{"formula": "In6GaSb7", "sg": "R3m", "case": "neutral In antisite on the Sb site (site 2 of 7), 42 atoms per supercell", "xc": "PBE", "electronic density of states near the Fermi level (within about 0.4 eV) [states/eV per atom]": 0.162}